First-principles data

alpha-cristobalite SiO2 (101) surface carrying 4.9 × 10¹⁴ single silanols/cm², band of the O-H stretch of weakly hydrogen-bonded OH bonded to Si (one mode per cell) at the reacting site after the step O-SiMe3* + GaMe3 → O-GaMe2* + SiMe4 (earlier: SiMe3(NMe2) binds at O-H and loses NMe2 as HNMe2), computational cell 1.6 nm² in area by DFT-PBEsol (remark: the product may have lower forms) → bond length averaged over the stretching bonds 0.990 Å
H-terminated Si(110) (apart from the reaction site), band of the Ge-H stretch of GeH bonded to Ge and two Si (one mode per cell) at the reacting site after the step AsH3(g) → AsH2* + H* (at two bonded surface atoms (bare Ge and bare Ge)), computational cell 1.3 nm² in area by r2SCAN+rVV10 (remark: the product may have lower forms) → bond length averaged over the stretching bonds 1.541 Å, Cartesian interatomic force constant along the bond 14.8 eV/Å²
bare Ru(0001), band of the Ru-C stretch of C bonded to O and Ru (one mode per cell) at the reacting site after the step W(CO)6 → W(CO)5* + CO*, 1.0 nm² cell by r2SCAN+rVV10 (remark: the product may have lower forms) → bond length averaged over the stretching bonds 1.883 Å, Cartesian interatomic force constant along the bond 10.9 eV/Å²
β-phase Si3N4 (0001) surface with areal densities of 6.0 NH2/nm² and 6.0 NH/nm², band of the C-C stretch of CH2 bonded to two C (mixed with the bend of CH bonded to two C and Ru; C-C stretch of CH bonded to two C and Ru; one mode per cell) at the reacting site after the step Ru(chd)(CO)3 → Ru(chd)(CO)2* + CO (chd = 1,3-cyclohexadiene), computational cell 1.5 nm² in area by rev-vdW-DF2 (remark: the product may have lower forms) → bond length averaged over the stretching bonds 1.516 Å
amorphous InGaZnO4 with 6.9 OH per nm², band of the Ga-O stretch of O bonded to Ga and Si (one mode per cell) at the reacting site after the step O-SiH2(NEt2)* + H2O → O-SiH2(OH)* + HNEt2 (earlier: SiH2(NEt2)2 binds at O-H and loses NEt2 as HNEt2), 1.2 nm² cell by DFT-PBEsol (remark: one small patch, and a learned potential made the glass; the product may have lower forms) → bond length averaged over the stretching bonds 1.799 Å
(1-102)-oriented α-Al2O3 with a hydroxylated surface (4.1 terminal and 4.1 bridging OH sites/nm²), band of the O-H stretch of OH bonded to Al (one mode per cell) at the reacting site after the step O-H* + HfCl4 → O-HfCl3* + HCl, computational cell 1.2 nm² in area by r2SCAN+rVV10 (remark: the product may have lower forms) → bond length averaged over the stretching bonds 0.957 Å, Cartesian interatomic force constant along the bond 51.5 eV/Å²